Calculated properties

Formula & Symmetry & System & Functional & Result \\
\hline
Nb4C3N & No. 123 & - & r2SCAN meta-GGA & mean density of states in a window of roughly ±0.2 eV centred on E_F 0.385 states/eV per atom \\
NiBi2 & C2/m & +1.6% uniaxial strain along [001] & r2SCAN meta-GGA & mean density of states in a window of roughly ±0.2 eV centred on E_F 0.462 states/eV per atom; strain energy 0.932 meV per atom; uniaxial tensile stress (negative in compression) 0.840 GPa \\
LaPd2Pt2Ag & No. 44 & at the lattice parameters of SrPd2Pt2Ag & PBEsol+U+SOC & mean density of states in a window of roughly ±0.2 eV centred on E_F 0.752 states/eV per atom \\
Ti3VCN3 & No. 25 & - & r2SCAN meta-GGA & mean density of states in a window of roughly ±0.2 eV centred on E_F 0.430 states/eV per atom \\